Simulation summary

At the HSE06-D3(BJ)//r2SCAN+rVV10 level, the etch step (*Si)2SiCl2 + HCl(g) → (*Si)SiCl3 + *SiH (HCl breaking the Si-Si back bond; once the site has reacted with 1 HCl) on Si(100)-(2×1), with one H on each dimer atom (1.18 nm² cell) (remark: not checked against measurements) shows an E<sub>ads</sub> before reaction (negative = bound) of -0.21 eV and a best-site reaction energy, ΔE<sub>r</sub>, with the separated reactants as the zero of energy of -0.49 eV.

At the HSE06 on r2SCAN geometries level, an O atom (bonded to 3 Ga; to 1 In and 2 Ga without the defect; 2.35 Å from the defect) at an O vacancy holding one H (charge +1; as H on metal; the missing O was bonded to 4 Ga; nearest metals Ga at 1.8 Å, Ga at 2.0 Å, Ga at 2.2 Å, Ga at 2.2 Å and Ga at 3.3 Å) in amorphous indium-gallium oxide (1:2 In:Ga) (remark: such values missed their lab check; a learned potential made the glass) shows an oxygen-17 quadrupolar coupling C_Q of -3.53 MHz.

According to transition-state theory on PBE0-D3(BJ), the gas-phase reaction Sn(OiPr)4 + HF → SnF(OiPr)3 + iPrOH (remark: not checked against measurements; the saddle lies below the separated products; the reactants first form a complex; the barrier from the reactants' complex may be much higher) has a common logarithm of the pseudo-unimolecular rate constant in s⁻¹ at 200 °C with the co-reactant at 100 Pa of 6.3, a common logarithm of the pseudo-unimolecular rate constant in s⁻¹ at 300 °C with the co-reactant at 100 Pa of 5.7 and a common logarithm of the pseudo-unimolecular rate constant in s⁻¹ at 400 °C with the co-reactant at 100 Pa of 5.3.

At the r2SCAN+rVV10 level, the reaction Al(CH3)* + F* + CH4(g) → Al(CH3)2* + HF(g) at a top Al atom (originally bonded to 3 O and 3 F) on surface-fluorinated α-Al<sub>2</sub>O<sub>3</sub>(0001), 15.3 F nm⁻² (1.37 nm² cell) (remark: not checked against measurements) shows an energy change on ligand uptake of 3.30 eV.

According to r2SCAN on HSE06 geometries, the complex formed by a H interstitial and a substitutional Zn impurity at the In site (H<sub>i</sub>–Zn<sub>In</sub>) in bixbyite indium(III) oxide (Ia-3, cubic) (charge +1, spin 1/2, on the In site with 6 O at a mean 2.19 Å, about C1 symmetry, nucleus: H with 1 O at 0.98 Å, part of the defect, 5.14 Å from the atom with the most spin) has a ¹H isotropic hyperfine coupling constant of -0.10 MHz, a ¹H anisotropic hyperfine constant b (A∥ = a + 2b) of 0.49 MHz and a spin density integrated over the atom's Voronoi cell of 0.000 electrons.

At the DFT-PBEsol level, MnP-type WP (Pnma) (r2SCAN structure, axes b < a < c) shows a Sharvin conductance per unit area through the (111) plane of 0.472 ×10¹⁵ S/m².

According to r2SCAN+rVV10, a freestanding (100)-oriented Hf<sub>0.5</sub>Zr<sub>0.5</sub>O<sub>2</sub> thin film 7 cation layers thick, cut from the ferroelectric orthorhombic Pca2_1 phase (polar axis c, Hf and Zr in alternate planes, bare) (remark: not checked against measurements) has a mean M–(μ_2-O) bond distance on the face with positive bound charge of 2.02 Å, an average Bader charge on O atoms bonded to 2 cations at the positively polarized surface of -1.27 e, a mean M–(μ_3-O) bond distance on the face with positive bound charge of 2.08 Å, an average Bader charge on O atoms bonded to 3 cations at the positively polarized surface of -1.31 e, a mean M–(μ_4-O) bond distance on the face with positive bound charge of 2.23 Å and an average Bader charge on O atoms bonded to 4 cations at the positively polarized surface of -1.34 e.

According to rev-vdW-DF2, the reaction Al(acac)* → Al* + acac* on Co(0001) (acac: acetylacetonate) (remark: the barrier may be far too high, as the path may not begin at the reactant's lowest pose) has an aluminum-oxygen distance in the activated complex (bond being broken) of 2.78 Å, an absolute value of the transition-state imaginary frequency, frozen slab of 67 1/cm, a Bader charge on the adsorbate in the transition state (net) of -0.32 e and a ΔE<sub>ZPE</sub>‡ for the forward reaction of -0.09 eV.